Crystal & Space group & Case & Functional & Remark & Result \\
\hline
interstitial O atom close to the interface between SiO2 and 4H-SiC(11-20) & - & 1.4 Å into the 4H-SiC from interface 1, bonded to 2 Si at charge +2, bonded to 3 Si at charge -2 & HSE06 & one site in one model; includes a wider rearrangement of the stack; its rebonding leaves an atom further out short of a bond; the defect moves or rebonds away from this site; this method missed its lab check & transition level above valence band of 4H-SiC (+1/0) 0.94 eV; transition level below conduction band of 4H-SiC (+1/0) 2.19 eV; transition level above valence band of amorphous SiO2 (+1/0) 3.34 eV; transition level below conduction band of amorphous SiO2 (+1/0) 4.13 eV \\
TS2 of Si-O bond cleavage in the SiO2 model cluster Si(OH)2F-OSi(OH)3 under aqueous acid hydrolysis with H3O⁺ & - & 2 further explicit waters, etchant at 1 mol/L, associative path; at this point: H transfer & B3LYP-D4/C-PCM & - & Si-O distance (bond to the leaving group) 1.821 Å; magnitude of the imaginary frequency 306 cm-1 \\
Ge & - & defect pair of a substitutional C impurity and an interstitial H atom (C_Ge–H_i), at the measured lattice, charge 0, C3v symmetry, local vibrational mode: the 4th highest of 4 & r2SCAN & - & harmonic wavenumber 471 cm-1; harmonic wavenumber (D in place of the defect's H) 456 cm-1; harmonic wavenumber (¹³C in place of ¹²C at the defect's C) 456 cm-1 \\
bilayer of GaSe-type GaInTe2 (Te-Ga-In-Te from the bottom) midway between AbbA BccB and AbbA CaaC stacking & - & stacking listed bottom to top, anions in uppercase & HSE06-D3(BJ) on r2SCAN+rVV10 geometries & not checked against measurements & electrostatic potential step (vacuum above minus below) -222.9 mV \\
amorphous In-Ga-Zn oxide (In:Ga:Zn = 1:2:1) & - & Ga atom (bonded to 4 O; 2.55 Å from the defect) at interstitial H (charge -1; as H on metal; nearest metals Zn at 1.7 Å, Ga at 1.9 Å, Zn at 2.4 Å, Ga at 2.5 Å and In at 3.4 Å) & LAK on r2SCAN geometries & such values missed their lab check; a learned potential made the glass; usually not the lowest form at this charge & quadrupole coupling C_Q of ⁷¹Ga 17.3 MHz \\
heavily doped InSb (F-43m) with 3.12% substitution of In by Si ([Si] = 4.5×10²⁰ cm⁻³) & - & periodic impurity array (q = 0), undoped r2SCAN+rVV10 latt. params., w/o SOC & TASK on r2SCAN geometries & not checked against measurements & Fermi level above the conduction band edge (undoped host with as many electrons in rigid bands) 0.994 eV; density of states at the Fermi level (undoped host with as many electrons in rigid bands) 2.8e+21 per eV per cm³ \\
α-Al2O3 & R-3c & defect pair of a N-for-O substitution and an interstitial Cu atom (N_O–Cu_i), charge 0, atom: Cu with 1 N at 1.92 Å, 5 O at 2.04 to 2.18 Å and 2 Al at 2.16 to 2.20 Å, part of the defect & HSE06 ΔSCF on r2SCAN geometries & such values missed their lab check, which had only other elements & core-level Cu 2p binding-energy shift (relative to Cu on Al's site at charge -2) 2.20 eV \\
orthorhombic nickel silicide (NiSi) & Pnma & Rh dissolved, chemical potentials bounded by the elemental phases or spontaneous vacancy formation, competing compounds not considered & PBEsol on r2SCAN geometries & the same calculation in r2SCAN missed its lab check; may not be converged with the cell's size; this route is in doubt & equilibrium activation energy of diffusion by Si vacancies, from its most stable site (Ni-rich) 2.64 eV; equilibrium activation energy of diffusion by Si vacancies, from its most stable site (Si-rich) 6.18 eV \\
reaction of the F⁻ anion with the silicon nitride model compound SiF3-N(SiH3)2 to break the Si–N bond under aqueous conditions & - & with 2 extra explicit water molecules and 1 M etchant, via an associative route & PBE0-D3(BJ)/SMD//B3LYP-D4 & this method missed its lab check; no saddle was found, so a constrained structure stands in for it & Gibbs energy of the first transition state relative to the separated reactants (Si-F forms, 25 °C) 34.3 kJ/mol \\
alpha-quartz SiO2 & P3_221 & defect pair of a F-for-O substitution and a Mg-for-Si substitution (F_O–Mg_Si), net magnetization 1 μB (q = 0), 0 μB (q = -1) & DD-r2SCAN & such values missed their lab check & vertical emission energy if radiative (electron capture at charge 0) 5.17 eV; vertical photoionization energy (electron release from charge -1) 8.41 eV; vertical emission energy if radiative (hole capture at charge -1) 2.17 eV; vertical photoionization energy (hole release from charge 0) 5.41 eV \\
interstitial Cl near the interface of amorphous Al2O3 on amorphous InGaZnO4 & - & 0.9 Å into the amorphous InGaZnO4 from interface 1, bonded to 1 Ga + 1 Zn at charge +1, bonded to 1 Ga + 1 Zn at charge -1 & HSE06 & one site in one model; a metastable level; the glass itself may hold the carrier; includes a wider rearrangement of the stack; the defect moves or rebonds away from this site; not converged with the cell's size; this method missed its lab check; includes rebonding & vertical level above valence band of amorphous InGaZnO4 (charge 0 to -1) 2.61 eV; relaxation energy after the vertical transition (charge 0 to -1) 2.04 eV; mass-weighted displacement ΔQ between the charge states (0/-1) 12.8 amu^½ Å \\
aluminum nitride (AlN) & - & defect pair of a Hf-for-Al substitution and a Si-for-Al substitution (Hf_Al–Si_Al), charge -1, spin 1/2, about Cs symmetry, nucleus: Al with 4 N at 1.86 to 1.89 Å, 3.36 Å from the atom with the most spin, mean of 2 alike & DD-PBE0 on HSE06 geometries & - & quadrupole coupling eQVzz/h of ²⁷Al -2.08 MHz; net spin on the atom (in its Voronoi cell) 0.007 electrons \\
bare monoclinic HfO2(-111) & - & F atom (bonded to C; one of 5 alike) of intact adsorbed hexafluoroacetylacetone (enol), coverage 0.76 per nm² & HSE06 ΔSCF on r2SCAN+rVV10 geometries & not checked against measurements; at best metastable, as a reacted form is lower & core-level F 1s binding-energy shift (relative to F bonded to C in gaseous Hhfac, a mean over 5 such atoms) -1.10 eV \\
tetragonal rutile SnO2 & - & Ir-for-Sn substitution (Ir_Sn), charge +1, spin 1, about D2h symmetry, nucleus: Sn with 6 O at 2.05 to 2.15 Å, 3.73 Å from the atom with the most spin, mean of 4 alike & HSE06 & the isotropic part lacks core polarization & isotropic ¹¹⁹Sn hyperfine coupling a 5.11 MHz; axial ¹¹⁹Sn hyperfine coupling b (A∥ = a + 2b) -1.85 MHz \\
α-quartz GeO2 & - & defect pair of a F-for-O substitution and a Hf-for-Ge substitution (F_O–Hf_Ge), charge 0, spin 1/2, about C1 symmetry, nucleus: O with 2 Ge at 1.74 to 1.75 Å, 1.75 Å from the atom with the most spin & HSE06 & this charge is never the stable one & net p spin on the atom (in its PAW sphere) 0.067 electrons \\
polar orthorhombic (Pca21) Hf0.5Zr0.5O2 with Al on 12.5% of the cation sites and Mo on 6.25% of the cation sites & - & stress-free, one quasi-random Hf13Zr13Al4Mo2O64 cell, single domain, axis 1 the long one and 3 along the polarization as counted from fluorite & PBEsol & not checked against measurements & elastic constant C11 242 GPa; elastic constant C22 328 GPa; elastic constant C33 345 GPa; elastic constant C23 108 GPa; elastic constant C13 67 GPa; elastic constant C12 93 GPa \\
thermal ALD of IrAl on Al/Ir-terminated IrAl(110) from IrCp(CO)2, then Al(CH3)2Cl, then H2 & - & doses: 10 Pa for 2 s then 100 Pa for 10 s then 100 Pa for 10 s, with 5 s purges & a mean-field microkinetic model on r2SCAN+rVV10//rev-vdW-DF2 (worse than guessing on published processes) & this model missed its lab check; the window may not be saturated; the model has no sink for the precursor's carbon, so any that stays limits growth; saturation is unsure, as dense layers rebuild the surface & lowest temperature of the ALD window (scanned from 50 to 400 °C) 225 °C \\
HfZrO4 & Pc & La on Hf's site next to interstitial H, polar orthorhombic phase, Hf and Zr in alternate (001) planes, charge -2, atom: O with 2 Zr at 2.07 to 2.29 Å, 1 Hf at 2.14 Å, 1 La at 2.31 Å and 2 O at 2.38 to 2.39 Å, 2.2 Å from the defect & r2SCAN ΔSCF & such values missed their lab check & core-level O 1s binding-energy shift (relative to the same site in the perfect crystal) -0.38 eV; core-level O 1s binding-energy shift (relative to the mean over O's sites in the perfect crystal) -0.60 eV; initial-state part of the O 1s shift (relative to the same site in the perfect crystal) -0.32 eV; final-state (screening) part of the O 1s shift (relative to the same site in the perfect crystal) -0.06 eV \\
tetragonal Al-Ti compound Al3Ti & I4/mmm & random distribution of interstitial nitrogen, DO22 structure, 6.2 defects/100 lattice sites & PBEsol & - & density 3.47 g/cm³; volume change from the perfect crystal with as many sites (uncertain by 0.5 points or more) 1.7 % \\
gaseous ZrH(NHMe)3 & - & name: hydridotris(methylamido)zirconium & binary-encounter-Bethe (BEB) theory on G0W0 levels//ωB97X-D3(BJ) & not checked against measurements & total electron-impact ionization cross section at 10 eV 0.631 Å²; total electron-impact ionization cross section at 12 eV 2.06 Å²; total electron-impact ionization cross section at 15 eV 4.68 Å²; total electron-impact ionization cross section at 20 eV 9.81 Å²; total electron-impact ionization cross section at 30 eV 16.7 Å²; total electron-impact ionization cross section at 50 eV 22.2 Å² \\
*MoO2I2 → *MoO2I + *I on Mo(321) predosed with hydrogen to 10.8 atoms nm⁻² & - & supercell area of 1.11 nm² & optB88-vdW//rev-vdW-DF2 & the same calculation in rev-vdW-DF2 missed its lab check on clean surfaces' barriers; the layer rearranges into a higher form than its reference, and a lower one may exist; it may split as it lands & activation barrier from the adsorbed reactant 0.15 eV \\
β-Si3N4 & P63/m & Pd on Si's site, charge -2, spin 1, about Cs symmetry, nucleus: N with 3 Si at 1.73 to 1.77 Å, 3.11 Å from the atom with the most spin & DD-PBE0 on HSE06 geometries & - & isotropic ¹⁴N hyperfine coupling a 3.37 MHz; axial ¹⁴N hyperfine coupling b (A∥ = a + 2b) 0.59 MHz; quadrupole coupling eQVzz/h of ¹⁴N -2.33 MHz; net spin on the atom (in its Voronoi cell) 0.023 electrons \\
indium phosphide (InP) & - & Fe-for-In substitution (Fe_In), lowest-energy configuration for each charge state & r2SCAN & - & relaxation volume (charge -1, Fermi level at the valence band top) -13.9 Å³; relaxation volume (charge -1, Fermi level at the conduction band bottom) -27.6 Å³; slope of the formation energy with tensile biaxial strain in the (001) plane (charge -1, Fermi level at the valence band top) 54 meV/%; slope of the formation energy with tensile strain under uniaxial stress along [110] (charge -1, Fermi level at the valence band top) 27 meV/% \\
bilayer of GaSe-type GaInS2 (S-Ga-In-S from the bottom) on GaSe-type GaInS2 (S-In-Ga-S from the bottom) in AbbA BccB stacking & - & stacking listed bottom to top, anions in uppercase & HSE06-D3(BJ) on r2SCAN+rVV10 geometries & not checked against measurements & electrostatic potential step (vacuum above minus below) 4.3 mV \\